Computed values

1. (101) surface of α-cristobalite SiO₂ bearing 2.4 trimethylsiloxy and 2.4 OH groups per square nanometer, C atom (in C2H4O; bonded to 3 H and C) of reacted MeCHO (turned into C3H7O (with CH3 from the slab, on Si)), coverage 0.61 per nm²: r2SCAN on r2SCAN+rVV10 geometries (remark: one of several forms of this termination; other products may be lower) ground-state Bader charge of C -0.04 e, net Bader charge of the core-ionized carbon atom, core-hole charge included -1.11 e, ΔN_Bader of the adsorbate (core-hole state minus ground state, overestimates charge transfer) 0.23
2. gas-phase dissociation BMe3(AsH3) → BMe3 + AsH3: r2SCAN-D4//ωB97X-D3(BJ) (remark: not checked against measurements) BDE(0 K) 0.05 eV
3. Ti₅Si₃ (P6₃/mcm, no. 193), oxygen diffusing interstitially, in the fastest direction, along [001], under 1 bar each of H2O and H2, as if the solution stayed dilute and no compound formed: r2SCAN+rVV10 + harmonic transition-state theory on rescaled r2SCAN geometries and vibrations (remark: not checked against measurements; beyond the dilute limit, so only a formal value) log10 permeability in atoms/(m·s) at 100 °C 31.9, log10 permeability in atoms/(m·s) at 400 °C 26.4, log10 permeability in atoms/(m·s) at 800 °C 24.0
4. O diffusion along the (10-13)[1-210] symmetric tilt grain boundary in hcp Ru: DFT (r2SCAN) (remark: this method missed its lab check) Ea along [12̄10], with any defect formation energy included 0.60 eV, Ea along [303̄2̄], with any defect formation energy included 2.05 eV, activation energy difference relative to bulk diffusion, along the easiest direction -0.53 eV, lowest grain-boundary diffusion activation energy relative to bulk, including the segregation energy -1.61 eV
5. the reaction AlHCl2* → AlHCl* + Cl* on Al-terminated γ-TiAl(110): rev-vdW-DF2 (remark: this method puts whole depositions too far uphill) reaction energy with each species adsorbed separately 0.30 eV
6. Cu₂O(100) surface bearing 5.6 bridging OH groups per nm², representing the native oxide of copper, reaction Ru(tmm)(CO)3 → Ru(tmm)(CO)2* + CO (Ru(tmm)(CO)3 = tricarbonyl(trimethylenemethane)ruthenium) at a full inhibitor layer of 3-hexyne (bound by hexyne + H* → C6H11*; 2.8 per nm²), less one molecule per cell,, 1.43 nm² cell, gas at 10 Pa: transition-state theory on optB88-vdW//r2SCAN+rVV10 (remark: not checked against measurements; with estimated vibrations) log10 of the net rate per site in s⁻¹ at 150 °C, ignoring competing reactions -14.2, log10 of the net rate per site in s⁻¹ at 250 °C, ignoring competing reactions -11.9, log10 of the net rate per site in s⁻¹ at 350 °C, ignoring competing reactions -10.2
7. amorphous WO3 with 4.1 OH per nm² (a model of tungsten's native oxide), dichlorobis(cyclopentadienyl)hafnium adsorbed, 1.46 nm² cell, gas at 10 Pa: transition-state theory on optB88-vdW//r2SCAN+rVV10 (remark: not checked against measurements; one patch of a glass that a learned potential made) log10 of the equilibrium fractional coverage by the intact molecule at 250 °C, ignoring reactions -3.5
8. monoclinic HfO2 (P21/c), Mn on Hf's site: r2SCAN with HSE06 band edges (remark: such peaks were too low in GaN; this method missed its lab check on levels) emission maximum assuming radiative hole capture by a center of charge -2 1.92 eV
9. gas-phase reaction AlH2(N(CH3)2) → AlH(N(CH3)2) + H: a collision-limit estimate on ωB97M(2)//PBE0-D3(BJ) with Lindemann falloff (remark: not checked against measurements) log10(k_max / s⁻¹) at 300 °C in 100 Pa N₂, with k_max an upper bound on the rate constant -15.9
10. gas-phase dissociative electron attachment e⁻ + MoCpH(CO)3 → MoCp(CO)3 + H⁻: PBE0-D3(BJ)//ωB97X-D3(BJ) (remark: not checked against measurements) Eth (thermochemical, 0 K) 2.19 eV
11. a 4-atom Al cluster on monolayer WSe2, unreacted with the surface: r2SCAN+rVV10 (remark: this method missed its lab check) energy of the heaped or upright form less the flat-lying form 0.63 eV
12. Mo(110) with one threefold-site O atom per two top-layer Mo atoms (2×1 periodicity), Br atom (bonded to Hf, and to Mo of the surface) of intact adsorbed HfBr4, coverage 0.89 per nm²: r2SCAN on r2SCAN+rVV10 geometries (remark: partly dissociated, with a bond stretched by over 18%) ground-state Bader charge of Br -0.54 e, net Bader charge of the core-ionized bromine atom, core-hole charge included 0.01 e, ΔN_Bader of the adsorbate (core-hole state minus ground state, overestimates charge transfer) 0.57
13. β-Ga2O3 (C2/m), P on O's site, charge +2, spin 1/2, on the O site with 3 Ga at a mean 1.91 Å, about C1 symmetry, nucleus: O with 4 Ga at 1.89 to 2.14 Å, 3.03 Å from the atom with the most spin: DD-PBE0 on HSE06 geometries (remark: this charge is never the stable one) ¹⁷O hyperfine coupling (Axx + Ayy + Azz)/3 -19.2 MHz, oxygen-17 anisotropic hyperfine constant b, defined by A∥ = a + 2b -6.75 MHz, oxygen-17 quadrupole coupling constant (QCC) -2.59 MHz, net unpaired spin inside the atomic Voronoi polyhedron 0.043 electrons
14. the reaction AlH2(acac)* → AlH2* + acac* on Al/Ni-terminated NiAl(110), acac: acetylacetonate: rev-vdW-DF2 aluminum-oxygen distance in the activated complex (bond being broken) 2.64 Å, magnitude of the imaginary vibrational wavenumber at the saddle point, slab kept rigid 101 cm⁻¹, q_ads(TS), net Bader charge -0.70 e, zero-point energy correction to the forward activation energy -0.06 eV
15. Hf (P6₃/mmc, no. 194), cobalt diffusing interstitially: PBEsol on r2SCAN geometries (remark: not checked against measurements; a lower path may be missing) formation energy of the highest transition state for Co migration, referenced to bulk Co 1.40 eV
16. O-site N dopant in amorphous InGaZnO (In/Ga/Zn = 4/2/3), at an O site originally bonded to In at 2.07 Å, In at 2.10 Å, In at 2.17 Å: DFT (r2SCAN) (remark: a learned potential made the glass; not checked against measurements, and a related check on crystals missed; one site in one model) O vacancy filling energy relative to ½N₂ (q = 0 empty, q = -1 filled, EF at the CBM, negative if exothermic) 1.50 eV, O vacancy filling energy relative to ½N₂ (q = +2 empty, q = -1 filled, EF at the CBM, negative if exothermic) 2.07 eV
17. AuAl (P2₁/m, no. 11), V_Au center, cell with β = 92°: RPBE + transition-state theory with r2SCAN vibrations (remark: the same calculation in r2SCAN missed its lab check on diffusion in compounds; a lower path may exist; the path runs obliquely to this direction) log₁₀(D_def/(cm² s⁻¹)) at 300 °C across (001) -10.5
18. Si(110), with one H on each top Si atom, gain peak (mostly the antisymmetric C-H stretch of CH3 bonded to Si) in the infrared difference spectrum (after less before, reacting groups only, field normal to the surface, 20 cm-1 line width) of the step Si-H* + SiMe3(NMe2) → Si-SiMe3* + HNMe2, 1.3 nm² cell: r2SCAN+rVV10 (remark: the product may have lower forms) harmonic vibrational wavenumber ν̃ 3094 cm⁻¹
19. unsupported defect-free monolayer hexagonal BN carrying a single fluorine atom, at the transition state for passing through: r2SCAN+rVV10 (remark: bonds of the sheet break open) net spin moment 1 μ_B
20. Be-doped antipolar orthorhombic Pbca ZrO₂ with 6.25% Be on the cation sites and 3.12% charge-compensating O vacancies on the O sites, stress-free, one quasi-random Zr30Be2O62 cell: DFT (LDA) (remark: not checked against measurements) ΔE vs. Pca2_1 -0.9 meV per formula unit
21. the gas-phase ion-pair formation e⁻ + tBuI → tBu⁺ + I⁻ + e⁻, parent molecule: tert-butyl iodide: r2SCAN-D4//ωB97X-D3(BJ) (remark: not checked against measurements) Eth (thermochemical, 0 K) 5.85 eV
22. gas-phase dissociation InMe2(OMe) → InMe(OMe) + CH3: PBE0-D3(BJ)//ωB97X-D3(BJ) (remark: not checked against measurements) BDE(0 K) 2.52 eV
23. gas-phase dissociative ionization e⁻ + BCl3(OMe2) → BCl2(OMe2) + Cl⁺ + 2 e⁻: CCSD(T)//ωB97X-D3(BJ) (remark: not checked against measurements) Eth (thermochemical, 0 K) 17.83 eV
24. amorphous MoO3 with 4.1 OH per nm² (a model of molybdenum's native oxide), bis(acetylacetonato)dicarbonylruthenium adsorbed, 1.46 nm² cell: r2SCAN+rVV10 (remark: one patch of a glass that a learned potential made) minimum interatomic distance between O of the adsorbed molecule and H of the substrate surface 1.51 Å, total Bader charge of the adsorbed molecule 0.10 e